Simulation summary

Calculations on the etch reaction CaF2(s) + 2 CH3OH(g) → Ca(OCH3)2(g) + 2 HF(g) of bulk CaF2 [Fm-3m] with RPBE//r2SCAN+rVV10 (remark: only r2SCAN+rVV10 has a lab check's verdict) yield an overall reaction energy per removed atom of 4.57 eV.

Calculations on the ligand transfer F* + HCl → Cl* + HF, which hands Cl to the added Ga atom (originally bonded to 6 F) on GaF3(01-12) with one added GaF3 unit (2.01 nm² cell) with transition-state theory on ωB97M-V//r2SCAN+rVV10 (remark: r2SCAN+rVV10 missed its lab check on barriers; a barrierless path may exist; a surface atom is also pulled from its site; the saddle may be that of another motion) yield a log10 r (r in s⁻¹ per free site) from the gas phase at 1 Torr, 150 °C of 0.2, a log10 r (r in s⁻¹ per free site) from the gas phase at 1 Torr, 250 °C of 0.6, a log10 r (r in s⁻¹ per free site) from the gas phase at 1 Torr, 350 °C of 0.9, a log10 of the surface reaction rate constant in s⁻¹ at 150 °C, from the adsorbed state of 6.9, a log10 of the surface reaction rate constant in s⁻¹ at 250 °C, from the adsorbed state of 7.9 and a log10 of the surface reaction rate constant in s⁻¹ at 350 °C, from the adsorbed state of 8.5.

Calculations on a free-standing (010) film of 6 cation layers cut from polar orthorhombic (Pca21) Hf0.5Zr0.5O2 (polar axis c, Hf and Zr in alternate planes, 2×1 cell, bare, doped with 1 Sr for Hf and 1 O vacancy per 53 Å² cell, dopants in the middle layers) with one-shot HSE06 on r2SCAN+rVV10 orbitals and geometries (remark: not checked against measurements; includes a lasting rearrangement of the host; the k-mesh can miss a band edge) yield an ionization energy (IE) on the side with the higher vacuum energy of 8.83 eV, an ionization energy (IE) on the side with the lower vacuum energy of 7.54 eV, an electron affinity (E_vac − EC), higher-E_vac face of 4.35 eV, an E_vac − E_CBM on the side where the vacuum level is lower of 3.06 eV and a calculated VBM–CBM gap (counting any surface states) of 4.5 eV.

Calculations on a Ga atom (with a share of the trapped electrons; neighbours O at 1.88, 1.92 and 1.93 Å; nearest metal Ga at 2.53 Å; 2.83 Å from the defect) at interstitial H (charge -1; as a hydroxyl; nearest metals Ga at 2.5 Å, Ga at 2.6 Å, In at 2.6 Å, Ga at 2.8 Å and In at 2.8 Å) in amorphous InGaO_x (In/Ga = 1/2) with HSE06 ΔSCF on r2SCAN geometries (remark: not checked against measurements; a learned potential made the glass; metals trap two of the electrons, and in HSE06 such forms are almost never as stable as charge +1; includes a lasting rearrangement of the glass; without the cell's charged background, about 0.2 eV higher per unit of positive charge) yield an EB(Ga 2p) − ⟨EB(Ga 2p, defect-free film)⟩ of -0.24 eV.

Calculations on CH3OH* dissociation to CH3O* and H* on Ir(211) with 1.6 preadsorbed methylcyclopentadienyl groups per nm² (slab cell with a surface area of 1.82 nm²) with optB88-vdW//rev-vdW-DF2 (remark: not checked against measurements) yield a reaction energy relative to isolated adsorbed species, without coadsorbate interactions of -0.74 eV.

Calculations on Si–Si bond cleavage in the silicon cluster model SiF3-SiF3 by OH⁻ in aqueous solution (3 additional explicit H₂O, etchant at 1 mol L⁻¹, associative reaction path) with PBE0-D3(BJ)/SMD//B3LYP-D4 (remark: this method missed its lab check; in ωB97M-V/SMD it lies below a neighboring minimum, so is no barrier from that side) yield a Gibbs energy of the fourth transition state relative to the separated reactants (Si-O forms and 2 H transfers, 25 °C) of -90.2 kJ/mol.

Calculations on Ti(NMe2)4 adsorbed on a free monolayer of WS2 (molecularly adsorbed at 0.72 per nm²) with r2SCAN+rVV10 yield a min. nonbonded d(H···S), H in adsorbate, S in surface of 2.78 Å and a largest Δd(Ti-N) on adsorption of -0.015 Å.

Calculations on Rh(acac)3 adsorbed on Rh(211) precovered with 0.6 CH3 per nm² (1.78 nm² cell, acac: acetylacetonate) with RPBE//rev-vdW-DF2 (remark: the same calculation in rev-vdW-DF2 missed its lab check on clean surfaces) yield an adsorption energy E_ads (negative = bound) of 0.08 eV and a change in adsorbate binding energy from the clean surface (positive = weakened, negative = strengthened) of 0.06 eV.

Calculations on an O atom (bonded to 2 Ga and 1 Zn; 3.28 Å from the defect) at an O vacancy holding one H (charge +1; as H on metal; the missing O was bonded to 1 Ga and 3 Zn; nearest metals Ga at 1.8 Å, Zn at 2.1 Å, Zn at 2.6 Å, Zn at 2.8 Å and Ga at 3.2 Å) in amorphous GaZnO_x (Ga/Zn = 1/5) with HSE06 on r2SCAN geometries (remark: such values missed their lab check; a learned potential made the glass; the sign means little, as η is near 1) yield a ¹⁷O quadrupole coupling constant (C_Q) of -5.03 MHz.

With LAK on r2SCAN geometries, we obtain for an O atom (bonded to 2 In and 1 Zn at 1.93 to 2.12 Å) in amorphous In-Ga-Zn oxide (In:Ga:Zn = 4:1:1) (defect-free, quenched sample 7) (remark: such values missed their lab check; a learned potential made the glass) a ¹⁷O quadrupole coupling constant (C_Q) of 3.42 MHz.

Calculations on Sr/Ta co-doped orthorhombic Pbcn HfO2 with 3.12% Sr and 6.25% Ta on the cation sites (fully relaxed Hf29Ta2SrO64 supercell, one special quasi-random structure) with r2SCAN+rVV10 yield an O effective coordination number of 2.8 and an average length of bonds to O of 2.075 Å.

With LC-ωPBE-D3(BJ)/SMD//B3LYP-D4, we obtain for H3PO4-mediated Hf–O bond scission in the HfO2 model cluster Hf(OH)3-OHf(OH)3 in water (1 M etchant, 4 more waters treated explicitly, bond from the metal to the incoming group forms first) (remark: this method missed its lab check; the metal has fewer neighbors than in many solids, so may react far more easily than its film; the metal may hold too few waters; ωB97M-V's barriers on metals are below measured ones; forms with a further bridge, which can be much lower, were left out) a ΔG‡ at 25 °C (maximum rise in G from the reactants or any prior minimum) of 52.6 kJ mol⁻¹ and a log10 of the Eyring rate constant per bond (s⁻¹) at 25 °C and 1 M etchant of 3.6.